Formula	Symmetry	Method	Result
Na5Zr2F13	C2/m	r2SCAN shifted to the HSE06 gap	n (E ∥ c, λ = 589 nm) 1.43; RI (589 nm, ⊥ bc plane) 1.44; nb(589 nm) 1.45
AgCr2Te4	Fd-3m	r2SCAN+rVV10	occupation n_4d per Ag atom 9.8; Ag 4d-band center vs. EF (occupied states) -4.36 eV; occupation n_3d per Cr atom 4.9; Cr 3d-band center vs. EF (occupied states) -1.97 eV; occupation n_5s per Te atom 1.8; Te 5s-band center vs. EF (occupied states) -11.10 eV
C24H19NO5S	P1	r2SCAN+rVV10	VB1–VB2 splitting 0.27 eV
Pr3Si6N11	P4bm	DFT (r2SCAN)	bulk modulus K 163 GPa